Simulation summary

Na2H4TeO6 in C2/c / r²SCAN, of the electrons alone, at long wavelengths / birefringence 0.114 / n 1.613